DFT results

reaction C2* → 2 C* on Al-terminated D023-ZrAl3(110) / rev-vdW-DF2 / C-C distance in the transition state (breaking bond): 2.37 Å / magnitude of the transition state's imaginary frequency (rigid slab): 372 cm-1 / net Bader charge on the adsorbate in the transition state: -4.36 e / zero-point correction to the forward barrier: -0.06 eV